| compound | symmetry | method | remark | result |
|---|---|---|---|---|
| NbHfC$_{2}$ | P4/mmm | DFT-r2SCAN | - | mean Bader effective charge Q$_{B}$ of Hf 2.04 e; mean Bader effective charge Q$_{B}$ of Nb 1.86 e; mean Bader effective charge Q$_{B}$ of C -1.95 e |
| Bi2Cu2HfO4S2 | I4/mmm | DFT-r2SCAN | - | effective hole mass parallel to the ab plane 0.85 m0; hole eff. mass (c direction) 1.8 m0 |
| Nb3Si | I-4 | DFT-r2SCAN | - | main component V$_{zz}$ of the EFG tensor at Si 2.31 ×10²¹ V/m²; EFG asymmetry parameter η at the Si site 0.27 |
| V5Te8 | C2/m | r2SCAN+rVV10 | - | bulk modulus B$_{0}$ 54 GPa |
| ReCe$_{2}$N$_{3}$ | Immm | DFT-r2SCAN | - | atomic volume 14.1 Å³/atom |
| Rh$_{4}$Si$_{5}$ | P2$_{1}$/m | DFT-r2SCAN | - | rhodium 4d density of states at the Fermi energy per eV per rhodium atom 0.13; silicon 3p density of states at the Fermi energy per eV per silicon atom 0.097 |
| Ti2AgC | R-3m | DFT-r2SCAN | - | main component V$_{zz}$ of the EFG tensor at Ti 2.34 ×10²¹ V/m²; EFG asymmetry parameter η at the Ti site 0.00; magnitude of C$_{Q}$(Ti) 14.0 MHz; highest pure quadrupole resonance frequency of titanium 3.00 MHz; main component V$_{zz}$ of the EFG tensor at Ag -5.16 ×10²¹ V/m²; EFG asymmetry parameter η at the Ag site 0.00 |
| VLi$_{2}$O$_{2}$F$_{2}$ | Cm | r2SCAN+U | - | electron effective mass for density of states calculations 7.7 m0; N$_{c}$ at 300 K 5.4e+20 cm^-3; energy difference from the first conduction band to the next with the same spin 0.62 eV; opposite-spin CB edge relative to the overall CB minimum 0.60 eV; m$_{h}$ 8.0 m0; valence-band density-of-states effective mass 5.8 m0 |
| AuAg$_{2}$Mg$_{2}$ | C2/m | DFT-r2SCAN | - | ρλ figure of merit along the worst transport axis 11.8 ×10⁻¹⁶ Ω m² |
| AmRbPS$_{4}$ | P2$_{1}$/m | r2SCAN+rVV10 shifted to the HSE06 gap | - | refractive index (589 nm, 31° from c) 2.39; refractive index along the b axis at 589 nm 2.62; 589 nm refractive index along an indicatrix axis inclined at 11° to a 2.82 |
| PdLi$_{2}$H$_{5}$ | Cmcm | DFT-r2SCAN | - | magnitude of C$_{Q}$(Pd) 55.1 MHz; highest pure quadrupole resonance frequency of palladium 16.5 MHz |
| Al$_{3}$Rh$_{2}$Co | P4/mmm | DFT-r2SCAN | metallic, and in good metals electrons carry most of the heat | B/G ratio 1.68; compressional wave velocity 6.95 km s⁻¹; sound velocity v$_{T}$ (shear mode) 4.00 km s⁻¹; Debye sound velocity v$_{D}$ 4.45 km s⁻¹; Debye temperature T$_{D}$ 569 K; minimum lattice thermal conductivity 1.5 W m⁻¹ K⁻¹ |
| GaCa$_{4}$Si$_{3}$ | Pmm2 | DFT-r2SCAN | - | ħω_p 2.46 eV; rms electron group velocity at E$_{F}$ 5.16 ×10⁵ m/s; ρ·λ 44.4 ×10⁻¹⁶ Ω m²; lowest plasma frequency ω$_{p}$ 0.60 eV; maximum plasma energy ħω_p 3.34 eV; figure of merit ρλ along the optimal transport axis 23.4 ×10⁻¹⁶ Ω m² |
| CuFe$_{5}$ | Cmmm | r2SCAN with spin–orbit coupling | - | magnetocrystalline anisotropy constant 0.12 MJ/m³; MAE 0.011 meV per magnetic atom; μ₀H_K 0.14 T; magnetic hardness parameter 0.17; upper limit of the energy product 225 kJ/m³; spin part of the magnetisation 2.23 T |
| lutetium orthophosphate | I4$_{1}$/a | DFT-r2SCAN | - | splitting of the top two valence bands 0.00 eV |
| Ag2AuF6 | C2/c | DFT-r2SCAN | - | D(E$_{F}$) 0.14 per eV per atom |
| Pu$_{2}$LaNa$_{3}$S$_{6}$ | C2/m | r2SCAN shifted to the HSE06 gap | - | theoretical excess of the optical onset over the energy gap 0.57 eV; photon energy at which the direct absorption coefficient reaches 10 μm⁻¹ 3.69 eV; α$_{dir}$(589 nm) 0.00 per μm; ideal PCE at 0.5 μm absorber thickness (direct transitions only) 7.8 % |
| Ca$_{2}$NaBr$_{5}$ | Cmcm | r2SCAN+rVV10 shifted to the HSE06 gap | - | refractive index extrapolated to infinite wavelength 1.69; ε$_{∞}$ 2.85; optical constant n at 589 nm 1.72; long-wavelength refractive-index anisotropy 0.018; refractive-index anisotropy at 589 nm 0.020; Abbe value 34 |
| LiFeSi2O6 | P21/c | r2SCAN+U shifted to the HSE06 gap | - | refractive index extrapolated to infinite wavelength 1.76; ε$_{∞}$ 3.08; optical constant n at 589 nm 1.79; long-wavelength refractive-index anisotropy 0.026; refractive-index anisotropy at 589 nm 0.034; Abbe value 31 |
| NpLi$_{3}$Sb$_{2}$Se$_{6}$ | C2/m | r2SCAN shifted to the HSE06 gap | - | theoretical excess of the optical onset over the energy gap 0.43 eV; photon energy at which the direct absorption coefficient reaches 10 μm⁻¹ 2.58 eV; α$_{dir}$(589 nm) 0.19 per μm; ideal PCE at 0.5 μm absorber thickness (direct transitions only) 14.4 % |
| SnMn$_{2}$AcO$_{6}$ | P1 | r2SCAN+U shifted to the HSE06 gap | - | theoretical excess of the optical onset over the energy gap 0.11 eV; photon energy at which the direct absorption coefficient reaches 10 μm⁻¹ 2.73 eV; α$_{dir}$(589 nm) 0.00 per μm; ideal PCE at 0.5 μm absorber thickness (direct transitions only) 8.1 % |
| cobaltic sulfate | R$\bar{3}$c | r2SCAN+U | - | electron effective mass for density of states calculations 9.5 m0; N$_{c}$ at 300 K 7.4e+20 cm^-3; energy difference from the first conduction band to the next with the same spin 0.00 eV; m$_{h}$ 2.4 m0; valence-band density-of-states effective mass 2.9 m0; effective density of states in the valence band at 300 K 1.2e+20 cm^-3 |
| Ta5Nb2Co6 | R-3m | DFT-r2SCAN | - | tantalum 5d density of states at the Fermi energy per eV per tantalum atom 0.90; niobium 4d density of states at the Fermi energy per eV per niobium atom 0.76; cobalt 3d density of states at the Fermi energy per eV per cobalt atom 0.90 |
| Ni$_{3}$P$_{4}$O$_{14}$ | P2$_{1}$/c | DFT-HSE06 | - | theoretical E$_{gap}$ 0.92 eV |